Calculations on an F atom (bonded to Si of the surface; accepting an H bond from O) of reacted SiF4 (split into CH3F3Si (with CH3 from the slab, with no bond to the surface) and F (on Si)) on TMS-functionalized α-cristobalite SiO2(101) with 2.4 O-TMS and 2.4 OH per nm² (θ = 0.61 nm⁻²) with HSE06 ΔSCF on r²SCAN+rVV10 geometries (remark: its lab check passed, but had no case like this; one of several forms of this termination; other products may be lower) yield a core-level F 1s binding energy (from the vacuum level of the adsorbate-free surface, calibrated to one measured line) of 691.56 eV.

With r²SCAN ΔSCF on r²SCAN+rVV10 geometries, we obtain for an F atom (bonded to C; one of 3 alike) of intact adsorbed CF3 on bare NiAl (110) substrate (θ = 1.08 nm⁻²) (remark: its lab check passed, but had no case like this; at best metastable, as a reacted form is lower) a core-level F 1s binding energy (from the Fermi level, calibrated to one measured line) of 685.90 eV.

With r²SCAN ΔSCF on r²SCAN+rVV10 geometries, we obtain for an F atom (bonded to C; F-C 1.30 Å) of intact adsorbed hexafluorobutadiene on TiSi2(001) (Strukturbericht C54, clean surface) (θ = 0.64 nm⁻²) (remark: its lab check passed, but had no case like this; the thin slab distorts; the surface is metastable, as it has a lower form; at best metastable, as a reacted form is lower; a charge-transfer final state, so the main line may lie higher) a core-level F 1s binding energy (from the Fermi level, calibrated to one measured line) of 689.10 eV.

With PBEsol ΔSCF on r²SCAN+rVV10 geometries, we obtain for an F atom (in HF, which has no bond to the surface; bonded to H; donating an H bond to O) of reacted hexafluorobutadiene (split into C4HF5 (with H from the slab, with no bond to the surface) and HF (with H from the slab, with no bond to the surface)) on TiN(111) with a complete O monolayer at the would-be N positions and 1/3 ML of H bound to O (θ = 1.08 nm⁻²) (remark: its lab check passed, but had no case like this; an idealized termination; other products may be lower) a core-level F 1s binding energy (from the Fermi level, calibrated to one measured line) of 685.26 eV.